Simulation summary

3R-WS2 in R3m, -2.4% uniaxial strain along [1-100] | r²SCAN+D3(BJ) | strain energy Es 8.158 meV/atom | longitudinal stress in uniaxial tension (+) or compression (−) -6.137 GPa
Sc2N in P-3m1 | SevenNet-l3i5 (machine-learned potential) | V/N 16.4 Å^3/atom
BaSe3 in C2/m | HSE06 | heat of formation -1.08 eV/atom
rhombohedral ordered In0.75Ga0.25P0.75Sb0.25 in R3m, -3% uniaxial deformation along [1-100] | HSE06 | V/N 26.1 Å^3/atom